Compound & Symmetry & System & Theory & Remark & Result \\
\hline
LaYH4 & P4/mmm & 1 + 1 superlattice & r2SCAN+SOC & - & ρλ figure of merit for c-axis transport 17.91 10⁻¹⁶ Ω m² \\
K2NaLiZn2Se4 & No. 21 & lattice parameters set to K2NaLiZn2Te4 values & r2SCAN & without LO-TO splitting & highest phonon wavenumber at q = 0 (without LO–TO splitting) 348 cm-1 \\
intermetallic Ti3Cu2 & No. 139 & - & rVV10 & - & average volume per atom 15.1 Å³ per atom \\
SrCd3O4 (strontium cadmium oxide) & No. 221 & lattice parameters set to Cd3HgO4 values & HSE06 & - & calculated electronic band gap 1.14 eV \\